Computed values

Task: estimate the DFT (r2SCAN) result for LaIrCN (P4/nmm, tetragonal).
Answer: unscreened plasma energy of the conduction electrons 4.42 eV, minimum principal-axis bare plasma energy ħω_p,min 4.24 eV, solar-weighted absorptance of an optically thick sample 60 %, visible light transmission (VLT) through a 10 nm film 49 %, width of the energy range where the principal components of Re ε differ in sign 0.00 eV and avg. Im ε_inter for λ from 800 to 2500 nm 4.8

Q: What does DFT (r2SCAN) give for Co₂TaAl (P4/mmm, tetragonal)?
A: The unscreened plasma energy of the conduction electrons is 4.08 eV, the minimum principal-axis bare plasma energy ħω_p,min is 3.91 eV, the energy of the lowest-lying plasmon is 21.02 eV, the solar-weighted absorptance of an optically thick sample is 51 %, the visible light transmission (VLT) through a 10 nm film is 22 % and the width of the energy range where the principal components of Re ε differ in sign is 0.00 eV.

Task: estimate the DFT (r2SCAN) result for Y5Ir4Au (P4/mmm).
Answer: unscreened plasma energy of the conduction electrons 4.25 eV, minimum principal-axis bare plasma energy ħω_p,min 4.17 eV, energy of the lowest-lying plasmon 11.30 eV, −Re(ε)/Im(ε) at a wavelength of 633 nm 1.0, solar-weighted absorptance of an optically thick sample 37 % and visible light transmission (VLT) through a 10 nm film 50 %

Q: What does DFT (r2SCAN) give for Rh₄AuZnGa₂ (P4/mmm, tetragonal)?
A: The unscreened plasma energy of the conduction electrons is 4.81 eV, the energy of the lowest-lying plasmon is 18.31 eV, the −Re(ε)/Im(ε) at a wavelength of 633 nm is 0.01, the solar-weighted absorptance of an optically thick sample is 41 %, the visible light transmission (VLT) through a 10 nm film is 23 % and the width of the energy range where the principal components of Re ε differ in sign is 0.00 eV.

Task: estimate the DFT (r2SCAN) result for LaPd₈Cu₄ (I4/mmm, tetragonal).
Answer: unscreened plasma energy of the conduction electrons 3.77 eV, minimum principal-axis bare plasma energy ħω_p,min 3.59 eV, energy of the lowest-lying plasmon 8.05 eV, −Re(ε)/Im(ε) at a wavelength of 633 nm 0.15, solar-weighted absorptance of an optically thick sample 41 % and visible light transmission (VLT) through a 10 nm film 25 %

Task: estimate the DFT (r2SCAN) result for ordered Hf₀.₅Zr₀.₅AgGe₂ (P4mm, tetragonal).
Answer: unscreened plasma energy of the conduction electrons 4.47 eV, minimum principal-axis bare plasma energy ħω_p,min 3.62 eV, energy of the lowest-lying plasmon 15.57 eV, −Re(ε)/Im(ε) at a wavelength of 633 nm 0.08, solar-weighted absorptance of an optically thick sample 40 % and visible light transmission (VLT) through a 10 nm film 19 %

Task: estimate the DFT (r2SCAN) result for BaCu₂Ga (P6₃/mmc, hexagonal).
Answer: unscreened plasma energy of the conduction electrons 5.10 eV, minimum principal-axis bare plasma energy ħω_p,min 2.10 eV, energy of the lowest-lying plasmon 3.04 eV, transparency window width above the plasmon energy 0.00 eV, −Re(ε)/Im(ε) at a wavelength of 633 nm 0.45 and solar-weighted absorptance of an optically thick sample 39 %

Q: What does DFT (r2SCAN) give for Mg₅RhAu₄ (P4/mmm, tetragonal)?
A: The unscreened plasma energy of the conduction electrons is 6.59 eV, the minimum principal-axis bare plasma energy ħω_p,min is 5.59 eV, the energy of the lowest-lying plasmon is 14.45 eV, the −Re(ε)/Im(ε) at a wavelength of 633 nm is 1.6, the solar-weighted absorptance of an optically thick sample is 19 % and the visible light transmission (VLT) through a 10 nm film is 26 %.

Q: What does DFT (r2SCAN) give for FePd₄Cu₅ (P4/mmm, tetragonal)?
A: The unscreened plasma energy of the conduction electrons is 5.04 eV, the minimum principal-axis bare plasma energy ħω_p,min is 4.63 eV, the −Re(ε)/Im(ε) at a wavelength of 633 nm is 0.33, the solar-weighted absorptance of an optically thick sample is 35 %, the visible light transmission (VLT) through a 10 nm film is 21 % and the width of the energy range where the principal components of Re ε differ in sign is 0.00 eV.

Q: What does DFT (r2SCAN) give for Mo₂Rh₃Ir₃ (Amm2, orthorhombic)?
A: The unscreened plasma energy of the conduction electrons is 4.81 eV, the minimum principal-axis bare plasma energy ħω_p,min is 4.32 eV, the solar-weighted absorptance of an optically thick sample is 34 %, the visible light transmission (VLT) through a 10 nm film is 8 %, the width of the energy range where the principal components of Re ε differ in sign is 0.00 eV and the avg. Im ε_inter for λ from 800 to 2500 nm is 53.

Task: estimate the DFT (r2SCAN) result for Mg₄Cu₃Ag (P4/mmm, tetragonal).
Answer: unscreened plasma energy of the conduction electrons 8.43 eV, minimum principal-axis bare plasma energy ħω_p,min 8.35 eV, energy of the lowest-lying plasmon 11.24 eV, −Re(ε)/Im(ε) at a wavelength of 633 nm 0.78, solar-weighted absorptance of an optically thick sample 18 % and visible light transmission (VLT) through a 10 nm film 21 %

Q: What does r2SCAN+rVV10 give for La₅S₆ (C2/m, monoclinic)?
A: The unscreened plasma energy of the conduction electrons is 3.60 eV, the minimum principal-axis bare plasma energy ħω_p,min is 3.21 eV, the energy of the lowest-lying plasmon is 1.71 eV, the transparency window width above the plasmon energy is 0.25 eV, the solar-weighted absorptance of an optically thick sample is 61 % and the visible light transmission (VLT) through a 10 nm film is 82 %.

Task: estimate the DFT (r2SCAN) result for Zr2MnRu (Fm-3m).
Answer: unscreened plasma energy of the conduction electrons 5.47 eV, energy of the lowest-lying plasmon 12.60 eV, solar-weighted absorptance of an optically thick sample 42 %, visible light transmission (VLT) through a 10 nm film 25 % and avg. Im ε_inter for λ from 800 to 2500 nm 29

Q: What does DFT (r2SCAN) give for Cu2Cd Laves phase (P63/mmc)?
A: The unscreened plasma energy of the conduction electrons is 7.00 eV, the minimum principal-axis bare plasma energy ħω_p,min is 6.43 eV, the energy of the lowest-lying plasmon is 10.44 eV, the −Re(ε)/Im(ε) at a wavelength of 633 nm is 2.0, the solar-weighted absorptance of an optically thick sample is 19 % and the visible light transmission (VLT) through a 10 nm film is 37 %.

Task: estimate the DFT (r2SCAN) result for LaNiP (P6₃/mmc, hexagonal).
Answer: unscreened plasma energy of the conduction electrons 2.36 eV, minimum principal-axis bare plasma energy ħω_p,min 1.29 eV, energy of the lowest-lying plasmon 14.50 eV, solar-weighted absorptance of an optically thick sample 55 %, visible light transmission (VLT) through a 10 nm film 33 % and width of the energy range where the principal components of Re ε differ in sign 0.12 eV

Task: estimate the DFT (r2SCAN) result for Mn3Fe (P4/mmm).
Answer: unscreened plasma energy of the conduction electrons 3.33 eV, minimum principal-axis bare plasma energy ħω_p,min 3.07 eV, energy of the lowest-lying plasmon 12.50 eV, −Re(ε)/Im(ε) at a wavelength of 633 nm 0.09, solar-weighted absorptance of an optically thick sample 41 % and visible light transmission (VLT) through a 10 nm film 16 %

Q: What does r2SCAN+rVV10 give for HfZrBiSb (P-3m1, trigonal)?
A: The unscreened plasma energy of the conduction electrons is 2.34 eV, the minimum principal-axis bare plasma energy ħω_p,min is 1.87 eV, the energy of the lowest-lying plasmon is 17.08 eV, the solar-weighted absorptance of an optically thick sample is 48 %, the visible light transmission (VLT) through a 10 nm film is 30 % and the width of the energy range where the principal components of Re ε differ in sign is 0.00 eV.

Q: What does DFT (r2SCAN) give for Ni₂Zn₂Al (Imma, orthorhombic)?
A: The unscreened plasma energy of the conduction electrons is 4.87 eV, the minimum principal-axis bare plasma energy ħω_p,min is 3.58 eV, the energy of the lowest-lying plasmon is 15.15 eV, the −Re(ε)/Im(ε) at a wavelength of 633 nm is 0.45, the solar-weighted absorptance of an optically thick sample is 40 % and the visible light transmission (VLT) through a 10 nm film is 39 %.

Task: estimate the DFT (r2SCAN) result for Sc₂TiCu (P4/mmm, tetragonal).
Answer: unscreened plasma energy of the conduction electrons 2.92 eV, minimum principal-axis bare plasma energy ħω_p,min 2.35 eV, energy of the lowest-lying plasmon 13.45 eV, −Re(ε)/Im(ε) at a wavelength of 633 nm 0.19, solar-weighted absorptance of an optically thick sample 42 % and visible light transmission (VLT) through a 10 nm film 29 %

Task: estimate the DFT (r2SCAN) result for CaPtAl3 (Pnma).
Answer: unscreened plasma energy of the conduction electrons 3.71 eV, minimum principal-axis bare plasma energy ħω_p,min 2.78 eV, energy of the lowest-lying plasmon 14.87 eV, −Re(ε)/Im(ε) at a wavelength of 633 nm 0.14, solar-weighted absorptance of an optically thick sample 40 % and visible light transmission (VLT) through a 10 nm film 27 %

Task: estimate the DFT (r2SCAN) result for CaZr2Pd3 (P4/mmm).
Answer: unscreened plasma energy of the conduction electrons 4.45 eV, minimum principal-axis bare plasma energy ħω_p,min 2.96 eV, energy of the lowest-lying plasmon 10.96 eV, −Re(ε)/Im(ε) at a wavelength of 633 nm 0.32, solar-weighted absorptance of an optically thick sample 44 % and visible light transmission (VLT) through a 10 nm film 43 %

Task: estimate the DFT (r2SCAN) result for Sr2Pt4InGe3 (P-4m2).
Answer: unscreened plasma energy of the conduction electrons 4.51 eV, minimum principal-axis bare plasma energy ħω_p,min 3.28 eV, energy of the lowest-lying plasmon 13.44 eV, −Re(ε)/Im(ε) at a wavelength of 633 nm 0.51, solar-weighted absorptance of an optically thick sample 36 % and visible light transmission (VLT) through a 10 nm film 35 %

Q: What does DFT (r2SCAN) give for TiAuB (Cmcm)?
A: The unscreened plasma energy of the conduction electrons is 4.38 eV, the minimum principal-axis bare plasma energy ħω_p,min is 2.50 eV, the energy of the lowest-lying plasmon is 16.36 eV, the solar-weighted absorptance of an optically thick sample is 46 %, the visible light transmission (VLT) through a 10 nm film is 24 % and the width of the energy range where the principal components of Re ε differ in sign is 0.00 eV.

Q: What does DFT (r2SCAN) give for DyIr₂B₂ (Fddd, orthorhombic)?
A: The unscreened plasma energy of the conduction electrons is 4.26 eV, the minimum principal-axis bare plasma energy ħω_p,min is 3.56 eV, the energy of the lowest-lying plasmon is 17.53 eV, the solar-weighted absorptance of an optically thick sample is 52 %, the visible light transmission (VLT) through a 10 nm film is 38 % and the width of the energy range where the principal components of Re ε differ in sign is 0.00 eV.

Q: What does r2SCAN+rVV10 give for Ag4SnTe5 (I4/m)?
A: The unscreened plasma energy of the conduction electrons is 4.56 eV, the minimum principal-axis bare plasma energy ħω_p,min is 4.28 eV, the energy of the lowest-lying plasmon is 14.68 eV, the −Re(ε)/Im(ε) at a wavelength of 633 nm is 0.35, the solar-weighted absorptance of an optically thick sample is 40 % and the visible light transmission (VLT) through a 10 nm film is 43 %.

Task: estimate the DFT (r2SCAN) result for HfNbSb (Pnma, orthorhombic).
Answer: unscreened plasma energy of the conduction electrons 3.15 eV, minimum principal-axis bare plasma energy ħω_p,min 2.73 eV, energy of the lowest-lying plasmon 18.82 eV, solar-weighted absorptance of an optically thick sample 45 %, visible light transmission (VLT) through a 10 nm film 22 % and width of the energy range where the principal components of Re ε differ in sign 0.00 eV

Task: estimate the DFT (r2SCAN) result for ordered Pd₃In₀.₅Al₀.₅ (P4/mmm, tetragonal).
Answer: unscreened plasma energy of the conduction electrons 5.21 eV, minimum principal-axis bare plasma energy ħω_p,min 5.10 eV, −Re(ε)/Im(ε) at a wavelength of 633 nm 0.17, solar-weighted absorptance of an optically thick sample 37 %, visible light transmission (VLT) through a 10 nm film 17 % and width of the energy range where the principal components of Re ε differ in sign 0.00 eV

Task: estimate the DFT (r2SCAN) result for Hf₅In₂Al (I4/mmm, tetragonal).
Answer: unscreened plasma energy of the conduction electrons 3.79 eV, minimum principal-axis bare plasma energy ħω_p,min 2.59 eV, energy of the lowest-lying plasmon 14.78 eV, solar-weighted absorptance of an optically thick sample 42 %, visible light transmission (VLT) through a 10 nm film 23 % and width of the energy range where the principal components of Re ε differ in sign 0.00 eV

Q: What does DFT (r2SCAN) give for CaPd₄Bi (F-43m, cubic)?
A: The unscreened plasma energy of the conduction electrons is 3.64 eV, the energy of the lowest-lying plasmon is 9.30 eV, the −Re(ε)/Im(ε) at a wavelength of 633 nm is 0.30, the solar-weighted absorptance of an optically thick sample is 39 %, the visible light transmission (VLT) through a 10 nm film is 27 % and the avg. Im ε_inter for λ from 800 to 2500 nm is 40.

Q: What does DFT (r2SCAN) give for Zr₂VRh (P4/mmm, tetragonal)?
A: The unscreened plasma energy of the conduction electrons is 3.23 eV, the minimum principal-axis bare plasma energy ħω_p,min is 2.85 eV, the energy of the lowest-lying plasmon is 12.46 eV, the −Re(ε)/Im(ε) at a wavelength of 633 nm is 0.11, the solar-weighted absorptance of an optically thick sample is 42 % and the visible light transmission (VLT) through a 10 nm film is 23 %.

Q: What does DFT (r2SCAN) give for Ca₈IrSn₂ (C2/m, monoclinic)?
A: The unscreened plasma energy of the conduction electrons is 1.74 eV, the minimum principal-axis bare plasma energy ħω_p,min is 1.20 eV, the energy of the lowest-lying plasmon is 10.73 eV, the solar-weighted absorptance of an optically thick sample is 52 %, the visible light transmission (VLT) through a 10 nm film is 29 % and the width of the energy range where the principal components of Re ε differ in sign is 0.06 eV.

Task: estimate the DFT (r2SCAN) result for La₂Ni₂Zn (C2/c, monoclinic).
Answer: unscreened plasma energy of the conduction electrons 2.75 eV, minimum principal-axis bare plasma energy ħω_p,min 2.41 eV, energy of the lowest-lying plasmon 12.06 eV, −Re(ε)/Im(ε) at a wavelength of 633 nm 0.13, solar-weighted absorptance of an optically thick sample 38 % and visible light transmission (VLT) through a 10 nm film 21 %